First-principles data

the reaction MoO2I2(g) + 1/2 chd(g) → Mo(s) + 1/3 C6H6(g) + CO2(g) + 2 HI(g), chd: 1,3-cyclohexadiene by RPBE//rev-vdW-DF2 (remark: this method missed its lab check, putting depositions too far uphill) => ΔE_elec of reaction 1.55 eV, ΔG at 200 °C with each gas at 1 bar 0.25 eV, ΔG at 300 °C with each gas at 1 bar 0.02 eV, ΔG at 400 °C with each gas at 1 bar -0.20 eV